DFT results

Calculations on a Si atom (bonded to 3 N at 1.75 to 1.85 Å and 2 Si at 2.28 to 2.47 Å; 1.3 Å from the defect's centre; 4.7 Å into the amorphous Si3N4 from the interface at the N face (000-1) of GaN) at an N vacancy (charge -1; 5.3 Å into the amorphous Si3N4 from the interface at the N face (000-1) of GaN) in a stack of Si3N4 on the polar faces of GaN with hybrid DFT (HSE06) (remark: one small model of the interface) yield a ground-state Si partial charge from intrinsic atomic orbitals of 0.90 e.
Calculations on a Si atom (bonded to 4 O at 1.57 to 1.64 Å; bonded to the added O; 0.3 Å into the amorphous SiO2 from the interface) at interstitial O (charge -2; 1.1 Å into the amorphous HfO2 from the interface) in a stack of a-HfO$_{2}$/a-SiO$_{2}$ stack with hybrid DFT (HSE06) (remark: one small model of the interface) yield a ground-state Si partial charge from intrinsic atomic orbitals of 1.73 e.
With hybrid DFT (HSE06), we obtain for a Si atom (bonded to 4 O at 1.58 to 1.80 Å; 2.6 Å from the defect's centre; 3.8 Å into the amorphous SiO2 from the interface) at an O vacancy (charge +2; 5.4 Å into the amorphous SiO2 from the interface) in a stack of heterostructure of SiO$_{2}$ on 4H-SiC with (1-100) substrate orientation (remark: one small model of the interface) a ground-state Si partial charge from intrinsic atomic orbitals of 1.84 e.